Calculated properties

Within r²SCAN, LaRhPtP [P4/nmm] is found to have a plasma frequency of 3.50 eV, a rms Fermi velocity of 4.00 ×10⁵ m/s, a resistivity times mean free path of 19.7 ×10⁻¹⁶ Ω m², a lowest plasma frequency of 3.48 eV, a highest plasma frequency of 3.54 eV and a resistivity times mean free path along best axis of 18.1 ×10⁻¹⁶ Ω m².

Au5Y4Ba [#123] was studied in r²SCAN, where its plasma frequency equals 4.22 eV, its rms Fermi velocity equals 5.09 ×10⁵ m/s, its resistivity times mean free path equals 15.1 ×10⁻¹⁶ Ω m², its lowest plasma frequency equals 2.43 eV, its highest plasma frequency equals 4.87 eV and its resistivity times mean free path along best axis equals 11.7 ×10⁻¹⁶ Ω m².

LaAuGa3 [I4mm] was studied in r²SCAN, where its plasma frequency equals 4.24 eV, its rms Fermi velocity equals 7.48 ×10⁵ m/s, its resistivity times mean free path equals 21.7 ×10⁻¹⁶ Ω m², its lowest plasma frequency equals 4.02 eV, its highest plasma frequency equals 4.35 eV and its resistivity times mean free path along best axis equals 20.7 ×10⁻¹⁶ Ω m².

LaAu2Sn [P63/mmc] was studied in r²SCAN, where its plasma frequency equals 4.21 eV, its rms Fermi velocity equals 5.66 ×10⁵ m/s, its resistivity times mean free path equals 17.0 ×10⁻¹⁶ Ω m², its lowest plasma frequency equals 2.78 eV, its highest plasma frequency equals 4.77 eV and its resistivity times mean free path along best axis equals 13.6 ×10⁻¹⁶ Ω m².

Within r²SCAN, Zn8Rh2Mg [#12] is found to have a plasma frequency of 5.45 eV, a rms Fermi velocity of 7.79 ×10⁵ m/s, a resistivity times mean free path of 13.4 ×10⁻¹⁶ Ω m², a lowest plasma frequency of 4.52 eV, a highest plasma frequency of 5.88 eV and a resistivity times mean free path along best axis of 11.4 ×10⁻¹⁶ Ω m².

CuNi2Co [#47] was studied in r²SCAN, where its plasma frequency equals 6.67 eV, its rms Fermi velocity equals 5.12 ×10⁵ m/s, its resistivity times mean free path equals 7.13 ×10⁻¹⁶ Ω m², its lowest plasma frequency equals 6.34 eV, its highest plasma frequency equals 7.02 eV and its resistivity times mean free path along best axis equals 5.96 ×10⁻¹⁶ Ω m².

Within r²SCAN, Pt2MnHf [#123] is found to have a plasma frequency of 5.34 eV, a rms Fermi velocity of 6.48 ×10⁵ m/s, a resistivity times mean free path of 11.6 ×10⁻¹⁶ Ω m², a lowest plasma frequency of 3.46 eV, a highest plasma frequency of 6.07 eV and a resistivity times mean free path along best axis of 9.10 ×10⁻¹⁶ Ω m².

Within r²SCAN, Sn2Rh4NiLa [#166] is found to have a plasma frequency of 2.77 eV, a rms Fermi velocity of 2.82 ×10⁵ m/s, a resistivity times mean free path of 19.8 ×10⁻¹⁶ Ω m², a lowest plasma frequency of 1.39 eV, a highest plasma frequency of 3.25 eV and a resistivity times mean free path along best axis of 14.7 ×10⁻¹⁶ Ω m².

Zn3Nb4Y2C3 [#15] was studied in r²SCAN, where its plasma frequency equals 2.26 eV, its rms Fermi velocity equals 2.69 ×10⁵ m/s, its resistivity times mean free path equals 27.5 ×10⁻¹⁶ Ω m², its lowest plasma frequency equals 1.85 eV, its highest plasma frequency equals 2.54 eV and its resistivity times mean free path along best axis equals 21.3 ×10⁻¹⁶ Ω m².

Rh5AgS8 [#216] was studied in r²SCAN, where its plasma frequency equals 1.41 eV, its rms Fermi velocity equals 1.79 ×10⁵ m/s, its resistivity times mean free path equals 47.0 ×10⁻¹⁶ Ω m² and its spin polarisation of current equals 100 %.

Pt2Ti3Si3 [#63] was studied in r²SCAN, where its plasma frequency equals 2.78 eV, its rms Fermi velocity equals 2.87 ×10⁵ m/s, its resistivity times mean free path equals 19.5 ×10⁻¹⁶ Ω m², its lowest plasma frequency equals 2.54 eV, its highest plasma frequency equals 3.20 eV and its resistivity times mean free path along best axis equals 15.8 ×10⁻¹⁶ Ω m².

Within r²SCAN, Pd4Ni3Fe [#12] is found to have a plasma frequency of 5.60 eV, a rms Fermi velocity of 4.15 ×10⁵ m/s, a resistivity times mean free path of 9.70 ×10⁻¹⁶ Ω m², a lowest plasma frequency of 5.50 eV, a highest plasma frequency of 5.73 eV and a resistivity times mean free path along best axis of 9.26 ×10⁻¹⁶ Ω m².

Within r²SCAN, Ga3PdY3 [#12] is found to have a plasma frequency of 2.55 eV, a rms Fermi velocity of 3.33 ×10⁵ m/s, a resistivity times mean free path of 27.8 ×10⁻¹⁶ Ω m², a lowest plasma frequency of 1.52 eV, a highest plasma frequency of 3.53 eV and a resistivity times mean free path along best axis of 15.7 ×10⁻¹⁶ Ω m².

D023 Al3Ti was studied in r²SCAN, where its plasma frequency equals 3.94 eV, its rms Fermi velocity equals 5.36 ×10⁵ m/s, its resistivity times mean free path equals 18.3 ×10⁻¹⁶ Ω m², its lowest plasma frequency equals 3.13 eV, its highest plasma frequency equals 4.29 eV and its resistivity times mean free path along best axis equals 15.4 ×10⁻¹⁶ Ω m².

Within r²SCAN, AgPt7 [#225] is found to have a plasma frequency of 6.97 eV, a rms Fermi velocity of 4.70 ×10⁵ m/s and a resistivity times mean free path of 5.32 ×10⁻¹⁶ Ω m².

Within r²SCAN, AlCuFe2 [#139] is found to have a plasma frequency of 6.14 eV, a rms Fermi velocity of 7.23 ×10⁵ m/s, a resistivity times mean free path of 11.1 ×10⁻¹⁶ Ω m², a lowest plasma frequency of 5.92 eV, a highest plasma frequency of 6.57 eV and a resistivity times mean free path along best axis of 11.1 ×10⁻¹⁶ Ω m².

AlLi2K3F9 [#164] was studied in r²SCAN, where its plasma frequency equals 0.86 eV, its rms Fermi velocity equals 1.31 ×10⁵ m/s, its resistivity times mean free path equals 98.4 ×10⁻¹⁶ Ω m², its lowest plasma frequency equals 0.03 eV, its highest plasma frequency equals 1.05 eV and its resistivity times mean free path along best axis equals 65.6 ×10⁻¹⁶ Ω m².

Ga4NiBa [#51] was studied in r²SCAN, where its plasma frequency equals 4.11 eV, its rms Fermi velocity equals 6.46 ×10⁵ m/s, its resistivity times mean free path equals 19.8 ×10⁻¹⁶ Ω m², its lowest plasma frequency equals 3.69 eV, its highest plasma frequency equals 4.46 eV and its resistivity times mean free path along best axis equals 18.2 ×10⁻¹⁶ Ω m².

CuPtLa3 [#12] was studied in r²SCAN, where its plasma frequency equals 2.54 eV, its rms Fermi velocity equals 2.83 ×10⁵ m/s, its resistivity times mean free path equals 23.5 ×10⁻¹⁶ Ω m², its lowest plasma frequency equals 2.02 eV, its highest plasma frequency equals 3.15 eV and its resistivity times mean free path along best axis equals 16.4 ×10⁻¹⁶ Ω m².

Zn2Pt9Fe [#123] was studied in r²SCAN, where its plasma frequency equals 4.17 eV, its rms Fermi velocity equals 3.51 ×10⁵ m/s, its resistivity times mean free path equals 11.3 ×10⁻¹⁶ Ω m², its lowest plasma frequency equals 3.01 eV, its highest plasma frequency equals 4.64 eV and its resistivity times mean free path along best axis equals 9.20 ×10⁻¹⁶ Ω m².

BaPt2Si2 [C2/c] was studied in r²SCAN, where its plasma frequency equals 2.79 eV, its rms Fermi velocity equals 4.60 ×10⁵ m/s, its resistivity times mean free path equals 30.5 ×10⁻¹⁶ Ω m², its lowest plasma frequency equals 2.37 eV, its highest plasma frequency equals 3.03 eV and its resistivity times mean free path along best axis equals 26.7 ×10⁻¹⁶ Ω m².

Ru3MnNb4 [#123] was studied in r²SCAN, where its plasma frequency equals 4.58 eV, its rms Fermi velocity equals 4.16 ×10⁵ m/s, its resistivity times mean free path equals 11.1 ×10⁻¹⁶ Ω m², its lowest plasma frequency equals 2.97 eV, its highest plasma frequency equals 5.20 eV and its resistivity times mean free path along best axis equals 8.64 ×10⁻¹⁶ Ω m².

Ba11Sr3 [Immm] was studied in r²SCAN, where its plasma frequency equals 1.25 eV, its rms Fermi velocity equals 2.21 ×10⁵ m/s, its resistivity times mean free path equals 75.8 ×10⁻¹⁶ Ω m², its lowest plasma frequency equals 0.94 eV, its highest plasma frequency equals 1.51 eV and its resistivity times mean free path along best axis equals 51.8 ×10⁻¹⁶ Ω m².

Within r²SCAN, Cu6PdMn [#187] is found to have a plasma frequency of 5.77 eV, a rms Fermi velocity of 6.60 ×10⁵ m/s, a resistivity times mean free path of 10.9 ×10⁻¹⁶ Ω m², a lowest plasma frequency of 5.15 eV, a highest plasma frequency of 6.83 eV and a resistivity times mean free path along best axis of 8.14 ×10⁻¹⁶ Ω m².

Bi2Sr6NSe [#14] was studied in r2SCAN+rVV10, where its plasma frequency equals 1.94 eV, its rms Fermi velocity equals 3.16 ×10⁵ m/s, its resistivity times mean free path equals 43.9 ×10⁻¹⁶ Ω m², its lowest plasma frequency equals 1.53 eV, its highest plasma frequency equals 2.32 eV and its resistivity times mean free path along best axis equals 33.3 ×10⁻¹⁶ Ω m².

Within r²SCAN, AuCuSrGe2 [#119] is found to have a plasma frequency of 5.70 eV, a rms Fermi velocity of 9.14 ×10⁵ m/s, a resistivity times mean free path of 14.0 ×10⁻¹⁶ Ω m², a lowest plasma frequency of 5.14 eV, a highest plasma frequency of 6.69 eV and a resistivity times mean free path along best axis of 11.0 ×10⁻¹⁶ Ω m².

CuBiAgO4 [#74] was studied in r2SCAN+U, where its plasma frequency equals 0.60 eV, its rms Fermi velocity equals 1.72 ×10⁵ m/s, its resistivity times mean free path equals 332 ×10⁻¹⁶ Ω m², its lowest plasma frequency equals 0.56 eV, its highest plasma frequency equals 0.66 eV and its resistivity times mean free path along best axis equals 246 ×10⁻¹⁶ Ω m².

W6V5Nb [#71] was studied in r²SCAN, where its plasma frequency equals 6.78 eV, its rms Fermi velocity equals 5.55 ×10⁵ m/s, its resistivity times mean free path equals 6.91 ×10⁻¹⁶ Ω m², its lowest plasma frequency equals 6.34 eV, its highest plasma frequency equals 7.51 eV and its resistivity times mean free path along best axis equals 5.83 ×10⁻¹⁶ Ω m².

Within r²SCAN, SnAg5Mg [#15] is found to have a plasma frequency of 5.76 eV, a rms Fermi velocity of 9.29 ×10⁵ m/s, a resistivity times mean free path of 14.6 ×10⁻¹⁶ Ω m², a lowest plasma frequency of 5.32 eV, a highest plasma frequency of 6.00 eV and a resistivity times mean free path along best axis of 13.5 ×10⁻¹⁶ Ω m².

Zn5Ba2Si3 [#99] was studied in r²SCAN, where its plasma frequency equals 3.40 eV, its rms Fermi velocity equals 5.75 ×10⁵ m/s, its resistivity times mean free path equals 27.1 ×10⁻¹⁶ Ω m², its lowest plasma frequency equals 2.04 eV, its highest plasma frequency equals 3.91 eV and its resistivity times mean free path along best axis equals 21.3 ×10⁻¹⁶ Ω m².

Within r²SCAN, In5PtIrLa [#44] is found to have a plasma frequency of 4.31 eV, a rms Fermi velocity of 7.58 ×10⁵ m/s, a resistivity times mean free path of 21.4 ×10⁻¹⁶ Ω m², a lowest plasma frequency of 3.84 eV, a highest plasma frequency of 4.60 eV and a resistivity times mean free path along best axis of 17.9 ×10⁻¹⁶ Ω m².

VTa2Te6 [#12] was studied in r2SCAN+rVV10, where its plasma frequency equals 1.70 eV, its rms Fermi velocity equals 3.76 ×10⁵ m/s, its resistivity times mean free path equals 72.2 ×10⁻¹⁶ Ω m², its lowest plasma frequency equals 0.97 eV, its highest plasma frequency equals 2.55 eV and its resistivity times mean free path along best axis equals 36.5 ×10⁻¹⁶ Ω m².